First-principles data

HfSiO4 [I41/amd, No. 141], point defect Mo_Si by DD-RSH-CAM -> distance from the Mo atom to its nearest neighbour, O (charge -1) 1.91 Å, displacement of the Mo atom from the lattice site (charge -1) 0.00 Å, distance from the Mo atom to its nearest neighbour, O (charge -3) 1.91 Å, displacement of the Mo atom from the lattice site (charge -3) 0.65 Å, distance from the Mo atom to its nearest neighbour, O (charge -4) 1.91 Å, displacement of the Mo atom from the lattice site (charge -4) 0.51 Å
FeH2 → FeH + H (gas phase) by B2GP-PLYP-D3(BJ)//ωB97X-D3(BJ) (remark: not checked against measurements; spin-contaminated) -> bond dissociation energy at 0 K 3.07 eV
loss of N(CH3)3 from surface-bound AlH(N(CH3)3), giving AlH* + N(CH3)3*, on Al/Rh-terminated RhAl(110) by harmonic transition-state theory on RPBE//rev-vdW-DF2 (remark: further bonds break past the saddle) -> log10 of the forward rate constant in s⁻¹ (200 °C) 2.6, log10 of the forward rate constant in s⁻¹ (300 °C) 4.7, log10 of the forward rate constant in s⁻¹ (400 °C) 6.1, log10 of the backward rate constant in s⁻¹ (300 °C, per site at unit coverages) 8.4
amorphous InGaZnO4, O atom (neighbours Zn at 1.95 Å (which has 6 O), Ga at 1.95 Å (6 O), Zn at 2.00 Å (5 O), In at 2.17 Å (7 O)), defect-free, quenched sample 7, 1 eV broadening, energy scale calibrated to ZnO's measured peak by r²SCAN with a full core hole (remark: not checked against measurements; a learned potential made the glass) -> peak cross-section of the O K-edge absorption (1st of 3 peaks) 0.93 Mb, peak cross-section of the O K-edge absorption (2nd of 3 peaks) 1.03 Mb, peak cross-section of the O K-edge absorption (3rd of 3 peaks) 0.35 Mb